First-principles data

According to r2SCAN, Ag1 Ga2 In1 Sc4 in R-3m has a color coordinate L* of 76, an a* of 2, a CIELAB yellow-blue coordinate b* of 2 and a chroma C* of 2.